Simulation summary

Q: What does LAK on r2SCAN geometries give for a Ga atom (bonded to 4 O at 1.81 to 1.91 Å) (the lower in coupling of 2 such) in non-crystalline In-Ga oxide of metal composition In:Ga = 1:2 (undefected host, quenched structure no. 4) (remark: such values missed their lab check; a learned potential made the glass)?
A: The quadrupole coupling C_Q of ⁷¹Ga is -18.0 MHz.

Q: What does LAK on r2SCAN geometries give for a Ga atom (bonded to 5 O; 3.06 Å from the defect) at an O vacancy holding one H (charge +1; as H on metal; the missing O was bonded to 1 In and 2 Ga; nearest metals Ga at 2.0 Å, In at 2.1 Å, Ga at 3.0 Å, Ga at 3.1 Å and Ga at 3.6 Å) in non-crystalline In-Ga oxide of metal composition In:Ga = 1:5 (remark: such values missed their lab check; a learned potential made the glass)?
A: The quadrupole coupling C_Q of ⁷¹Ga is -22.5 MHz.